First-principles data

compound & space group & case & functional & remark & result \\
\hline
orthorhombic SrTeO$_4$ & Pbcn, No. 60 & (100) face, d$_{slab}$ = 8.4 Å & r2SCAN+D3(BJ)-ATM & - & surface energy 1.09 J/m2 \\
In4AlP4Sb & Cm & neutral Al interstitial, 30-atom cell, from the pure elements & r2SCAN+D3(BJ) & doubtful: it includes the strain energy of another functional's geometry & formation energy 2.59 eV \\
triclinic Tl$_2$SiSe$_3$ & P$\bar{1}$, No. 2 & I substitutional on Se (site 3 of 3), doped with 5.56% iodine & r²SCAN & - & net spin moment of the cell 1 μB; largest spin moment on one atom 0.247 μB \\
brownmillerite-type Ca$_2$Al$_2$O$_5$ & - & Bi substitutional on Ca, on 1 of 8 sublattice sites & HSE06 & - & computed widest gap near the Fermi level 2.730 eV; computed gap between filled and empty levels 1.662 eV; net spin moment of the cell 1 μB; largest spin moment on one atom 0.154 μB \\
AuCu4In & F-43m & Ge substituting for In, 1 in 4 & LDA & - & density of states within about 0.4 eV of the Fermi level 0.352 states/eV per atom \\
orthorhombic Mg$_3$CdHf$_4$Bi$_4$ & Amm2, No. 38 & - & PET-OMat-S (machine-learned potential) & - & transverse speed of sound in a polycrystal 1.554 km/s; elastic Debye temperature 177.3 K \\
orthorhombic Sc$_6$IrAg$_5$ & Cmmm, No. 65 & - & r2SCAN+D3(BJ)+SOC & - & density of states within about 0.4 eV of the Fermi level 0.719 states/eV per atom \\
trigonal ZrPt$_3$Se$_5$Te$_3$ & P3m1, No. 156 & neutral vacancy on the Se sublattice (site 3 of 5), simulation box of 36 atoms & optB88-vdW & - & density of states within about 0.4 eV of the Fermi level 0.356 states/eV per atom \\
trigonal SrAlSiH & P3m1, No. 156 & (11$\bar{2}$0) face, d$_{slab}$ = 16.8 Å & LDA & - & electron affinity 3.58 eV \\
tetragonal Mg$_8$Bi & I4/mmm, No. 139 & (100) face, d$_{slab}$ = 14.6 Å & HSE06 & - & density of states within about 0.2 eV of the Fermi level 0.351 states/eV per atom \\
monoclinic KNaTa$_2$S$_6$ & Cm, No. 8 & - & LDA & doubtful: it includes the strain energy of another functional's geometry & formation energy -1.13 eV/atom \\
trigonal Pt$_2$Al$_3$ & P$\bar{3}$m1, No. 164 & Na substitutional on Al (6-fold site), on 1 of 18 sublattice sites & HISS & - & density of states within about 0.4 eV of the Fermi level 0.167 states/eV per atom \\